First-principles data

At the r2SCAN+rVV10 with HSE06 band edges level, Fm-3m PbSe(110) on P42/mnm MnO2(110), fit 2 shows a valence offset (film less substrate) of 1.56 eV and a conduction offset (film less substrate) of 0.0929 eV.
According to r2SCAN+rVV10 with HSE06 band edges, a rock-salt MgO(100)/orthorhombic Sb₂Se₃(101) junction has a valence offset (film less substrate) of -0.298 eV and a conduction offset (film less substrate) of 5.05 eV.
According to r2SCAN+rVV10 with HSE06 band edges, an orthorhombic CaZrO₃(010)/cubic SiGe(110) junction, coincidence cell 2 has a valence offset (film less substrate) of -3.71 eV and a conduction offset (film less substrate) of 0.913 eV.
According to r2SCAN+rVV10 with HSE06 band edges, P42/mnm MgF2(100) on C2/m AlNbO4(20-1) has a valence offset (film less substrate) of -4.02 eV and a conduction offset (film less substrate) of 0.497 eV.
According to r2SCAN+rVV10 with HSE06 band edges, a hexagonal WS₂(0001)/hexagonal MoS₂(0001) junction has a valence offset (film less substrate) of 0.230 eV and a conduction offset (film less substrate) of 0.288 eV.
According to r2SCAN+rVV10 with HSE06 band edges, a cubic NaF(100)/chalcopyrite MgGeP₂(110) junction has a valence offset (film less substrate) of -4.37 eV and a conduction offset (film less substrate) of 2.38 eV.
At the r2SCAN+rVV10 with HSE06 band edges level, a tetragonal BaTiO₃(110)/double perovskite Ca₃WO₆(010) junction, coincidence cell 2 shows a valence offset (film less substrate) of 0.394 eV and a conduction offset (film less substrate) of -0.941 eV.
At the r2SCAN+rVV10 with HSE06 band edges level, a hexagonal PbI₂(0001) [4H polytype]/rhombohedral MoS₂(0001) junction shows a valence offset (film less substrate) of -0.833 eV and a conduction offset (film less substrate) of -0.0454 eV.
At the r2SCAN+rVV10 with HSE06 band edges level, a cubic Li₂Te(111)/trigonal CaMg₂Sb₂(0001) junction, coincidence cell 2 shows a valence offset (film less substrate) of -1.42 eV and a conduction offset (film less substrate) of 0.328 eV.
At the r2SCAN+rVV10 with HSE06 band edges level, Pm-3m KMgF3(100) on Fm-3m BaS(100) shows a valence offset (film less substrate) of -4.42 eV and a conduction offset (film less substrate) of 2.32 eV.
According to r2SCAN+rVV10 with HSE06 band edges, a cubic BAs(111)B/cubic Tl₂PtCl₆(111) junction has a valence offset (film less substrate) of 1.62 eV and a conduction offset (film less substrate) of 0.811 eV.
At the r2SCAN+rVV10 with HSE06 band edges level, a cubic AlP(110)/eulytite-type Bi₄Ge₃O₁₂(110) junction shows a valence offset (film less substrate) of 1.59 eV and a conduction offset (film less substrate) of -0.730 eV.
At the r2SCAN+rVV10 with HSE06 band edges level, a cubic BaO(100)/perovskite CaSnO₃(010) junction shows a valence offset (film less substrate) of 0.645 eV and a conduction offset (film less substrate) of -0.336 eV.
At the r2SCAN+rVV10 with HSE06 band edges level, a cubic PbS(100)/tetragonal Ba₂ZnN₂(001) junction shows a valence offset (film less substrate) of 0.548 eV and a conduction offset (film less substrate) of -0.192 eV.
According to r2SCAN+rVV10 with HSE06 band edges, a cubic AlAs(110)/cubic Ba₂MgWO₆(110) junction has a valence offset (film less substrate) of 2.89 eV and a conduction offset (film less substrate) of 0.578 eV.
According to r2SCAN+rVV10 with HSE06 band edges, a cubic SrS(100)/tetragonal KGa₃(112) junction has a valence offset (film less substrate) of -2.04 eV and a conduction offset (film less substrate) of 0.853 eV.